Calculated properties

According to r²SCAN, H at an interstitial site complexed with an O vacancy (H$_\text{i}$–V$_\text{O}$) in monoclinic zirconium dioxide (P2$_1$/c) (charge +1, on the O site with 3 Zr at 2.05 to 2.16 Å, atom: Zr with 6 O at 2.04 to 2.19 Å and 1 H at 2.18 Å, 2.1 Å from the defect) (remark: the H fills the vacancy) has a Zr Bader charge q (ground state) of 2.62 e and a Zr Bader charge variation ΔQ with respect to the perfect lattice of -0.04 e.